DFT results

Crystal; Symmetry; Theory; Result
RhBi3Te; P21/m; r2SCAN+rVV10; "mean Bader basin volume V_Bader of Rh 18.9 Å³; mean Bader basin volume V_Bader of Bi 28.9 Å³; mean Bader basin volume V_Bader of Te 39.6 Å³"
Cu₃Er₃Sb₄; #220; DFT-r2SCAN; "mean Bader basin volume V_Bader of Er 16.3 Å³; mean Bader basin volume V_Bader of Cu 15.8 Å³; mean Bader basin volume V_Bader of Sb 29.3 Å³"
Ir₂Ni; #12; DFT-r2SCAN; "mean Bader basin volume V_Bader of Ni 10.0 Å³; mean Bader basin volume V_Bader of Ir 14.8 Å³"
Sr6Bi3Sb; P21/c; r2SCAN+rVV10; "mean Bader basin volume V_Bader of Sr 24.7 Å³; mean Bader basin volume V_Bader of Bi 71.1 Å³; mean Bader basin volume V_Bader of Sb 63.3 Å³"
Al₆Y; #125; DFT-r2SCAN; "mean Bader basin volume V_Bader of Y 17.0 Å³; mean Bader basin volume V_Bader of Al 19.1 Å³"
Ir₄Rh₅Co; #123; DFT-r2SCAN; "mean Bader basin volume V_Bader of Co 10.5 Å³; mean Bader basin volume V_Bader of Rh 13.4 Å³; mean Bader basin volume V_Bader of Ir 14.9 Å³"
Ti₆SiTe₂; #189; DFT-r2SCAN; "mean Bader basin volume V_Bader of Ti 12.8 Å³; mean Bader basin volume V_Bader of Si 23.1 Å³; mean Bader basin volume V_Bader of Te 30.1 Å³"
Ga₂Ni₃Y; #191; DFT-r2SCAN; "mean Bader basin volume V_Bader of Y 15.1 Å³; mean Bader basin volume V_Bader of Ni 14.4 Å³; mean Bader basin volume V_Bader of Ga 14.9 Å³"
Sn₄La₃Ca₂; #14; DFT-r2SCAN; "mean Bader basin volume V_Bader of Ca 17.9 Å³; mean Bader basin volume V_Bader of La 26.4 Å³; mean Bader basin volume V_Bader of Sn 46.6 Å³"
Rh₂Te₂IBr; #8; r2SCAN+rVV10; "mean Bader basin volume V_Bader of Rh 17.5 Å³; mean Bader basin volume V_Bader of Te 30.6 Å³; mean Bader basin volume V_Bader of I 33.8 Å³; mean Bader basin volume V_Bader of Br 29.5 Å³"
Mg₂Ba₃Sb₄; #12; r2SCAN+rVV10; "mean Bader basin volume V_Bader of Ba 29.8 Å³; mean Bader basin volume V_Bader of Mg 8.2 Å³; mean Bader basin volume V_Bader of Sb 52.6 Å³"
La6FeTe2; P-62m; r2SCAN+rVV10; "mean Bader basin volume V_Bader of La 29.0 Å³; mean Bader basin volume V_Bader of Fe 27.4 Å³; mean Bader basin volume V_Bader of Te 37.8 Å³"
Zn₂Mg₆Ba; #123; DFT-r2SCAN; "mean Bader basin volume V_Bader of Ba 29.4 Å³; mean Bader basin volume V_Bader of Mg 19.0 Å³; mean Bader basin volume V_Bader of Zn 38.3 Å³"
RbSrCl3; Pnma; r2SCAN+rVV10; "mean Bader basin volume V_Bader of Rb 28.9 Å³; mean Bader basin volume V_Bader of Sr 18.5 Å³; mean Bader basin volume V_Bader of Cl 37.9 Å³"
InYLa; #107; DFT-r2SCAN; "mean Bader basin volume V_Bader of La 32.8 Å³; mean Bader basin volume V_Bader of Y 24.0 Å³; mean Bader basin volume V_Bader of In 38.4 Å³"
IrAg₃Cl₆F₂; #12; DFT-r2SCAN; "mean Bader basin volume V_Bader of Ag 18.6 Å³; mean Bader basin volume V_Bader of Ir 14.0 Å³; mean Bader basin volume V_Bader of Cl 25.3 Å³; mean Bader basin volume V_Bader of F 14.6 Å³"
Cu₃Ni₂Sr; #191; DFT-r2SCAN; "mean Bader basin volume V_Bader of Sr 16.8 Å³; mean Bader basin volume V_Bader of Ni 14.0 Å³; mean Bader basin volume V_Bader of Cu 14.7 Å³"
ZnMg₂Y; #216; DFT-r2SCAN; "mean Bader basin volume V_Bader of Y 19.8 Å³; mean Bader basin volume V_Bader of Mg 15.4 Å³; mean Bader basin volume V_Bader of Zn 35.9 Å³"
Dy6Mn23; Fm-3m; DFT-r2SCAN; "mean Bader basin volume V_Bader of Dy 19.9 Å³; mean Bader basin volume V_Bader of Mn 17.1 Å³"
Fe₂CdRbBr₈; #12; r2SCAN+U+rVV10; "mean Bader basin volume V_Bader of Rb 30.1 Å³; mean Bader basin volume V_Bader of Cd 17.0 Å³; mean Bader basin volume V_Bader of Fe 13.4 Å³; mean Bader basin volume V_Bader of Br 38.1 Å³"
La3Pt4Ge4; Immm; DFT-r2SCAN; "mean Bader basin volume V_Bader of La 21.5 Å³; mean Bader basin volume V_Bader of Pt 24.2 Å³; mean Bader basin volume V_Bader of Ge 18.6 Å³"
TiRhMnSe₄; #8; DFT-r2SCAN; "mean Bader basin volume V_Bader of Mn 12.0 Å³; mean Bader basin volume V_Bader of Rh 15.7 Å³; mean Bader basin volume V_Bader of Ti 9.8 Å³; mean Bader basin volume V_Bader of Se 25.2 Å³"
C4H3N3O4; P21/c; r2SCAN+rVV10; "mean Bader basin volume V_Bader of C 6.8 Å³; mean Bader basin volume V_Bader of H 2.9 Å³; mean Bader basin volume V_Bader of O 16.2 Å³; mean Bader basin volume V_Bader of N 11.1 Å³"
ZnNi₆P; #166; DFT-r2SCAN; "mean Bader basin volume V_Bader of Ni 10.5 Å³; mean Bader basin volume V_Bader of Zn 10.7 Å³; mean Bader basin volume V_Bader of P 12.4 Å³"
Zn₂Ce; #74; DFT-r2SCAN; "mean Bader basin volume V_Bader of Ce 23.1 Å³; mean Bader basin volume V_Bader of Zn 20.2 Å³"
SnMgBaS₄; #43; r2SCAN+rVV10; "mean Bader basin volume V_Bader of Ba 26.9 Å³; mean Bader basin volume V_Bader of Mg 6.5 Å³; mean Bader basin volume V_Bader of Sn 18.0 Å³; mean Bader basin volume V_Bader of S 34.2 Å³"
Zn₃Sr₅; #123; DFT-r2SCAN; "mean Bader basin volume V_Bader of Sr 28.5 Å³; mean Bader basin volume V_Bader of Zn 46.9 Å³"
GaTcTi₂; #123; DFT-r2SCAN; "mean Bader basin volume V_Bader of Ti 10.3 Å³; mean Bader basin volume V_Bader of Tc 20.8 Å³; mean Bader basin volume V_Bader of Ga 19.2 Å³"
AlNi₈Zr₃; #160; DFT-r2SCAN; "mean Bader basin volume V_Bader of Zr 13.5 Å³; mean Bader basin volume V_Bader of Ni 13.4 Å³; mean Bader basin volume V_Bader of Al 11.5 Å³"
ReTl₂OCl₅; #107; r2SCAN+rVV10; "mean Bader basin volume V_Bader of Tl 29.1 Å³; mean Bader basin volume V_Bader of Re 12.2 Å³; mean Bader basin volume V_Bader of O 17.4 Å³; mean Bader basin volume V_Bader of Cl 26.6 Å³"
ScHfPd2; Fm-3m; DFT-r2SCAN; "mean Bader basin volume V_Bader of Sc 10.6 Å³; mean Bader basin volume V_Bader of Hf 14.6 Å³; mean Bader basin volume V_Bader of Pd 23.4 Å³"
Zr₄Sr₃RaO₁₂; #38; DFT-r2SCAN; "mean Bader basin volume V_Bader of Ra 24.1 Å³; mean Bader basin volume V_Bader of Sr 16.9 Å³; mean Bader basin volume V_Bader of Zr 9.9 Å³; mean Bader basin volume V_Bader of O 14.3 Å³"